DFT results

wurtzite GaN with Y on 41.7% of the cation sites, stress-free, one quasi-random Ga28Y20N48 cell, single domain by DFT (PBEsol) (remark: not checked against measurements) → stiffness coefficient C11 207 GPa, stiffness coefficient C12 118 GPa, stiffness coefficient C13 114 GPa, stiffness coefficient C33 174 GPa, stiffness coefficient C44 55 GPa
wurtzite Al0.67Sc0.33N with Zn on 2.08% of the cation sites and Hf on 2.08% of the cation sites, stress-free, one quasi-random Al30Sc16HfZnN48 cell, single domain by DFT (PBEsol) (remark: not checked against measurements) → stiffness coefficient C11 290 GPa, stiffness coefficient C12 150 GPa, stiffness coefficient C13 133 GPa, stiffness coefficient C33 177 GPa, stiffness coefficient C44 95 GPa
Pca2₁ ZrO2 with 3.12% Ca on cation sites, compensated by vacancies on 1.56% of O sites, Zr31CaO63 SQS (one configuration), (111) film, in-plane strain 0% biaxial, single domain, long axis labelled 1, polarization axis labelled 3 with its sense taken from the fluorite parent by r2SCAN+rVV10 (remark: not checked against measurements) → stiffness coefficient C11 361 GPa, stiffness coefficient C22 374 GPa, stiffness coefficient C33 369 GPa, stiffness coefficient C23 124 GPa, stiffness coefficient C13 113 GPa, stiffness coefficient C12 144 GPa
Pca2₁ ZrO2 with 6.25% Y on cation sites, compensated by vacancies on 1.56% of O sites, Zr30Y2O63 SQS (one configuration), (001) film, in-plane strain -1% biaxial, single domain, long axis labelled 1, polarization axis labelled 3 with its sense taken from the fluorite parent by DFT (PBEsol) (remark: not checked against measurements) → stiffness coefficient C11 379 GPa, stiffness coefficient C22 369 GPa, stiffness coefficient C33 375 GPa, stiffness coefficient C23 134 GPa, stiffness coefficient C13 126 GPa, stiffness coefficient C12 168 GPa
polar orthorhombic (Pca21) ZrO2 with Sr on 3.12% of the cation sites and Mo on 3.12% of the cation sites, zero stress, single Zr30SrMoO64 SQS, single domain, axis 1 ∥ long axis, axis 3 ∥ P (fluorite reference) by HSE06 hybrid DFT (remark: not checked against measurements) → stiffness coefficient C11 248 GPa, stiffness coefficient C22 364 GPa, stiffness coefficient C33 359 GPa, stiffness coefficient C23 117 GPa, stiffness coefficient C13 64 GPa, stiffness coefficient C12 93 GPa
Pca2₁ Hf0.5Zr0.5O2 with 3.12% Mg on cation sites, compensated by vacancies on 1.56% of O sites, Zr16Hf15MgO63 SQS (one configuration), (001) film, in-plane strain -3% biaxial, single domain, long axis labelled 1, polarization axis labelled 3 with its sense taken from the fluorite parent by r2SCAN+rVV10 (remark: not checked against measurements) → stiffness coefficient C11 462 GPa, stiffness coefficient C22 396 GPa, stiffness coefficient C33 435 GPa, stiffness coefficient C23 166 GPa, stiffness coefficient C13 148 GPa, stiffness coefficient C12 222 GPa
polar orthorhombic (Pca2_1) HfO2, Gd on 6.25% of cation sites, Si on 3.12% of cation sites, compensating O vacancies on 1.56% of O sites, zero stress, single Hf29Gd2SiO63 SQS, single domain, axis 1 ∥ long axis, axis 3 ∥ P (fluorite reference) by DFT (PBEsol) (remark: not checked against measurements) → stiffness coefficient C11 337 GPa, stiffness coefficient C22 363 GPa, stiffness coefficient C33 371 GPa, stiffness coefficient C23 125 GPa, stiffness coefficient C13 115 GPa, stiffness coefficient C12 133 GPa
Pca2₁ HfO2 with 6.25% Y on cation sites, compensated by vacancies on 1.56% of O sites, Hf30Y2O63 SQS (one configuration), (111) film, in-plane strain +1% biaxial, single domain, long axis labelled 1, polarization axis labelled 3 with its sense taken from the fluorite parent by DFT-LDA (remark: not checked against measurements) → stiffness coefficient C11 381 GPa, stiffness coefficient C22 393 GPa, stiffness coefficient C33 388 GPa, stiffness coefficient C23 130 GPa, stiffness coefficient C13 120 GPa, stiffness coefficient C12 151 GPa
Pca2₁ HfO2 with 3.12% Ca on cation sites, compensated by vacancies on 1.56% of O sites, Hf31CaO63 SQS (one configuration), (001) film, in-plane strain -3% biaxial, single domain, long axis labelled 1, polarization axis labelled 3 with its sense taken from the fluorite parent by r2SCAN+rVV10 (remark: not checked against measurements) → stiffness coefficient C11 482 GPa, stiffness coefficient C22 403 GPa, stiffness coefficient C33 443 GPa, stiffness coefficient C23 163 GPa, stiffness coefficient C13 157 GPa, stiffness coefficient C12 225 GPa
La-doped wurtzite AlN with La on 25% of cation sites, confined to alternate (0001) planes, σ = 0, Al36La12N48 supercell, monodomain by HSE06 hybrid DFT (remark: not checked against measurements) → stiffness coefficient C11 235 GPa, stiffness coefficient C12 109 GPa, stiffness coefficient C13 94 GPa, stiffness coefficient C33 274 GPa, stiffness coefficient C44 34 GPa
wurtzite AlN with Zn on 8.33% of the cation sites and Zr on 8.33% of the cation sites, (0001) film at +1% biaxial strain, one quasi-random Al40Zn4Zr4N48 cell, single domain by DFT (PBEsol) (remark: not checked against measurements) → stiffness coefficient C11 322 GPa, stiffness coefficient C12 128 GPa, stiffness coefficient C13 113 GPa, stiffness coefficient C33 270 GPa, stiffness coefficient C44 100 GPa
wurtzite-structure Al0.75Sc0.25N containing 4.17 at.% calcium and 4.17 at.% silicon relative to total cations, cell and ions relaxed to zero stress, one Al32Sc12Si2Ca2N48 SQS cell, single ferroelectric domain by r2SCAN+rVV10 (remark: not checked against measurements) → stiffness coefficient C11 310 GPa, stiffness coefficient C12 148 GPa, stiffness coefficient C13 126 GPa, stiffness coefficient C33 245 GPa, stiffness coefficient C44 99 GPa
Pca2₁ HfO2 with 12.5% Er on cation sites, compensated by vacancies on 3.12% of O sites, zero stress, single Hf28Er4O62 SQS, single domain, axis 1 ∥ long axis, axis 3 ∥ P (fluorite reference) by DFT (PBEsol) (remark: not checked against measurements) → stiffness coefficient C11 332 GPa, stiffness coefficient C22 372 GPa, stiffness coefficient C33 376 GPa, stiffness coefficient C23 130 GPa, stiffness coefficient C13 113 GPa, stiffness coefficient C12 144 GPa
wurtzite-structure AlN containing 16.7 at.% magnesium and 16.7 at.% zirconium relative to total cations, (0001) thin film under +2% biaxial strain, one quasirandom Al32Mg8Zr8N48 supercell, monodomain state by DFT-LDA (remark: not checked against measurements) → stiffness coefficient C11 285 GPa, stiffness coefficient C12 133 GPa, stiffness coefficient C13 127 GPa, stiffness coefficient C33 166 GPa, stiffness coefficient C44 108 GPa
wurtzite-structure AlN containing 8.33 at.% calcium and 8.33 at.% silicon relative to total cations, (0001) thin film under -3% biaxial strain, one quasirandom Al40Ca4Si4N48 supercell, monodomain state by DFT (PBEsol) (remark: not checked against measurements) → stiffness coefficient C11 375 GPa, stiffness coefficient C12 163 GPa, stiffness coefficient C13 115 GPa, stiffness coefficient C33 381 GPa, stiffness coefficient C44 80 GPa
Hf0.5Zr0.5O2 (Pca2₁) doped with Ce at 6.25% of the cation sublattice, Hf15Zr15Ce2O64 SQS (one configuration), (111) film, in-plane strain +1% biaxial, single domain, long axis labelled 1, polarization axis labelled 3 with its sense taken from the fluorite parent by DFT-LDA (remark: not checked against measurements) → stiffness coefficient C11 376 GPa, stiffness coefficient C22 392 GPa, stiffness coefficient C33 379 GPa, stiffness coefficient C23 133 GPa, stiffness coefficient C13 121 GPa, stiffness coefficient C12 152 GPa
polar orthorhombic (Pca21) HfO2 with uncompensated vacancies on 6.25% of the O sites, stress-free, Hf32O60 cell, single domain, axis 1 the long one and 3 along the polarization as counted from fluorite by r2SCAN+rVV10 (remark: not checked against measurements) → stiffness coefficient C11 395 GPa, stiffness coefficient C22 384 GPa, stiffness coefficient C33 334 GPa, stiffness coefficient C23 115 GPa, stiffness coefficient C13 109 GPa, stiffness coefficient C12 149 GPa
gallium-doped wurtzite Al0.67Sc0.33N (16.7% of cation sites), (0001) thin film under -3% biaxial strain, one quasirandom Al24Sc16Ga8N48 supercell, monodomain state by DFT (PBEsol) (remark: not checked against measurements) → stiffness coefficient C11 313 GPa, stiffness coefficient C12 164 GPa, stiffness coefficient C13 136 GPa, stiffness coefficient C33 280 GPa, stiffness coefficient C44 68 GPa
lutetium-doped wurtzite AlN (8.33% of cation sites), (0001) thin film under +1% biaxial strain, one quasirandom Al44Lu4N48 supercell, monodomain state by r2SCAN+rVV10 (remark: not checked against measurements) → stiffness coefficient C11 353 GPa, stiffness coefficient C12 130 GPa, stiffness coefficient C13 115 GPa, stiffness coefficient C33 305 GPa, stiffness coefficient C44 117 GPa
polar orthorhombic (Pca2_1) HfO2, La on 3.12% of cation sites, Gd on 3.12% of cation sites, compensating O vacancies on 1.56% of O sites, zero stress, single Hf30LaGdO63 SQS, single domain, axis 1 ∥ long axis, axis 3 ∥ P (fluorite reference) by DFT (PBEsol) (remark: not checked against measurements) → stiffness coefficient C11 367 GPa, stiffness coefficient C22 365 GPa, stiffness coefficient C33 364 GPa, stiffness coefficient C23 121 GPa, stiffness coefficient C13 113 GPa, stiffness coefficient C12 143 GPa
wurtzite Al0.67Sc0.33N with O on 6.25% of the anion sites and compensating vacancies on 2.08% of the cation sites, stress-free, one quasi-random Al31Sc16N45O3 cell, single domain by DFT (PBEsol) (remark: not checked against measurements) → stiffness coefficient C11 282 GPa, stiffness coefficient C12 144 GPa, stiffness coefficient C13 123 GPa, stiffness coefficient C33 181 GPa, stiffness coefficient C44 93 GPa
wurtzite GaN with Ca on 8.33% of the cation sites and Hf on 8.33% of the cation sites, stress-free, one quasi-random Ga40Ca4Hf4N48 cell, single domain by DFT (PBEsol) (remark: not checked against measurements) → stiffness coefficient C11 283 GPa, stiffness coefficient C12 127 GPa, stiffness coefficient C13 104 GPa, stiffness coefficient C33 283 GPa, stiffness coefficient C44 75 GPa
gadolinium-doped wurtzite Al0.83Sc0.17N (16.7% of cation sites), cell and ions relaxed to zero stress, one Al32Sc8Gd8N48 SQS cell, single ferroelectric domain by DFT (PBEsol) (remark: not checked against measurements) → stiffness coefficient C11 257 GPa, stiffness coefficient C12 137 GPa, stiffness coefficient C13 122 GPa, stiffness coefficient C33 210 GPa, stiffness coefficient C44 79 GPa
wurtzite Ga0.75Sc0.25N with B on 12.5% of the cation sites, stress-free, one quasi-random Ga30Sc12B6N48 cell, single domain by r2SCAN meta-GGA (remark: not checked against measurements) → stiffness coefficient C11 277 GPa, stiffness coefficient C12 133 GPa, stiffness coefficient C13 118 GPa, stiffness coefficient C33 250 GPa, stiffness coefficient C44 86 GPa